Crystal & Space group & Method & net magnetization [Bohr magnetons per atom] \\
\hline
Sc2WO6 & P-31m & r2SCAN & 0.00 \\